DFT results

Calculations on an O atom (bonded to 2 In and 1 Ga; 3.33 Å from the defect) at interstitial H (charge -1; as H on metal; nearest metals Ga at 1.7 Å, In at 2.3 Å, Ga at 2.9 Å, Ga at 3.2 Å and In at 3.3 Å) in a-In-Ga-O (cation ratio In:Ga = 3:1) with DFT (r2SCAN) (remark: such values missed their lab check; a learned potential made the glass; usually not the lowest form at this charge) yield a C_Q(¹⁷O) of 4.45 MHz and an EFG asymmetry parameter η of 0.77.
Calculations on a Bi-on-Si substitution in Ni3Si (Pm-3m) (chemical-potential range limited by precipitation of the pure elements or by vacancies forming spontaneously, without other compounds as competing phases) with PBEsol on r²SCAN geometries (remark: not checked against measurements) yield a Bi impurity formation energy in the Ni-rich limit, referenced to bulk Bi of 1.24 eV and a Bi impurity formation energy in the Si-rich limit, referenced to bulk Bi of 3.35 eV.
With DFT-PBEsol, we obtain for the band of the O-H stretch of hydrogen-bonded OH bonded to Si (the higher in wavenumber of 2 such; one mode per cell) at the reacting site after the step O-H* + Mo(NMe2)4 → O-Mo(NMe2)3* + HNMe2 on α-cristobalite SiO2(101) with 4.9 single silanols per nm² (1.6 nm² cell) (remark: the product may have lower forms) an avg. bond length (stretching bonds) of 0.999 Å.
Calculations on N on O's site in α-Al2O3 (R-3c) (net spin 0 μB at charge +1 and 1 μB at charge 0) with DD-r²SCAN + one-dimensional multiphonon theory with HSE06 coupling (remark: the spin is unsure; a lower electronic state was found; one vibration describes it poorly; from an extrapolated curve; other routes probably dominate; such values missed their lab check badly, and real capture can be far faster) yield a σ_n(T = 300 K) for direct multiphonon capture of an electron at a defect of charge +1 of 9.3e-17 cm².
With PBEsol on r²SCAN geometries, we obtain for an extra B atom in amorphous Ru37Ta37N26 (relaxed from the largest voids, mean over sites) (remark: not checked against measurements; a learned potential made the glass) a solution energy with bulk boron as the reference state of 0.06 eV.
Calculations on the reaction AlI* → Al* + I* on Al/Rh-terminated RhAl(110) precovered with 7.9 P per nm² (periodic surface cell of 1.01 square nanometres) with RPBE//rev-vdW-DF2 (remark: the layer has a lower arrangement that the search missed; the surface itself rearranges; counts from the reactant's rearranged layer; the search may have missed a lower arrangement of the layer) yield a transition-state energy referenced to the vapour-phase reactant of -0.17 eV and a coverage-induced shift of the transition-state energy from its clean-surface value, both relative to the gas phase of 1.82 eV.
With DD-r²SCAN, we obtain for a F–Zn defect pair (F_i–Zn_Si) in diamond cubic Si (net spin moment: 1 μB for charge 0, 0 μB for charge -1) an acceptor ionization energy (0/-) of 0.43 eV and a (0/-) defect level below the bottom of the conduction band of 0.72 eV.
With DFT-PBEsol, we obtain for the band of the skeletal bend at C bonded to three C and Ru (mixed with the Ru-C stretch of CH bonded to two C and Ru; the 4th highest in wavenumber of 4 such; one mode per cell) at the reacting site after the step Ru(EtCp)2 → C14H17Ru* + H* (Ru(EtCp)2 dissociates at a C-H bond of an ethyl's CH3) on Ir(111), with a quarter layer of O in fcc hollows (2×2) (1.0 nm² cell) (remark: such values missed their lab check in r2SCAN+rVV10; the product may have lower forms) a harmonic frequency of 329 1/cm.
With transition-state theory on RPBE with PBEsol's prefactor, we obtain for an isolated Ni adatom at the A step of stepped Hf(0001) (square microfacet) (remark: the same calculation in r2SCAN+rVV10 missed its lab check on barriers; the program warned about an electronic state; the slab's magnetism may be an artefact) a hop frequency per pathway along the bottom of the step at 25 °C of 510 s⁻¹, a hop frequency per pathway along the bottom of the step at 100 °C of 49000 s⁻¹, a hop frequency per pathway along the bottom of the step at 250 °C of 9e+06 s⁻¹ and a hop frequency per pathway along the bottom of the step at 400 °C of 1.6e+08 s⁻¹.
Calculations on a random distribution of Pt on the Rh sublattice of Rh (Fm-3m) (concentration of 5.8 per 100 host sites) with r²SCAN on PBEsol geometries yield an approximate relative contribution of rhodium to the PDOS at E_F of 96 % and an approximate relative contribution of platinum to the PDOS at E_F of 4 %.
Calculations on interstitial O near the interface of SiO2 on the polar faces of 4H-SiC (3.9 Å into the amorphous SiO2 from interface 2, the C face, (000-1), of 4H-SiC against SiO2, bonded to 2 Si at charge 0, bonded to 2 Si at charge -2, Fermi level at the VBM of 4H-SiC, against O2 molecules) with DFT (r2SCAN) (remark: one site in one model; includes a wider rearrangement of the stack; its rebonding leaves an atom further out short of a bond; the defect moves or rebonds away from this site; not converged with the cell's size; its depth differs with its charge; not checked against measurements) yield a defect formation energy in charge state -2 of 1.39 eV.
With r²SCAN+rVV10, we obtain for a Pb-on-Sb substitution in α-Sb2Te3 a lead Bader net charge at a total defect charge of -1 of 0.66 e.
Calculations on a Si vacancy near the interface of HfO2 on Si(001) (0.3 Å into the Si from interface 2, the lower (001) face of Si against HfO2, at a site bonded to 2 O + 2 Si) with DFT (r2SCAN) (remark: one site in one model; one charge is only metastable; the defect moves or rebonds away from this site; includes a wider rearrangement of the stack; the same calculation in HSE06 missed its lab check) yield an ε(+2/+1) − E_VBM, Si of 0.93 eV and an ε(+1/0) − E_VBM, Si of -1.12 eV.
With transition-state theory on rev-vdW-DF2 with r²SCAN+rVV10's prefactor, we obtain for a single Na adatom on monolayer 1T-SnS2 (remark: the same calculation in r2SCAN+rVV10 missed its lab check on barriers; only a scale, as the barrier is under 3 kT) a hopping rate per path in the easiest direction at 250 °C of 2.2e+11 s⁻¹ and a hopping rate per path in the easiest direction at 400 °C of 3.8e+11 s⁻¹.
With DFT-PBEsol, we obtain for O diffusion along the coincidence interface of Ir(111) with O-terminated α-quartz SiO2(0001) (13:4 coincidence cell, rotation angle 13.9°, SiO2 strained by -0.4% and -0.4%) (remark: the same calculation in r2SCAN missed its lab check; an idealized interface) a ΔE_sub of O relative to the most stable O state there of 0.06 eV.
With rev-vdW-DF2, we obtain for CH3 adsorbed on Mo(110) with a precoverage of 4.5 N(CH3)2 nm⁻² (periodic surface cell of 1.12 square nanometres) (remark: the layer rearranges into a higher form than its reference, and a lower one may exist) a shortest C–Mo bond length between adsorbate and surface of 2.24 Å and a largest C-H bond length inside the adsorbate of 1.12 Å.